Simulation summary

At the DFT (PBEsol) level, Co5Pt (space group P2/m) shows a volume of 11.3 Å³/atom.

According to DFT (PBEsol), AgCa2Zn(010) (space group Amm2) (4.0 Å thick layer) has a mean distance to the nearest neighbour of 2.819 Å, a distance between the film's outermost nuclei of 2.425 Å and a shortest distance between two atoms of 2.599 Å.

At the PET-OMat-S (machine-learned potential) level, N4NbTi3 (space group I4/mmm) shows an elastic constant C44 of 120.4 GPa.

According to DFT (PBE), AsFe2S2Sb(010) (space group Pc) (5.8 Å thick layer) (remark: doubtful) has an ionization energy of 4.75 eV.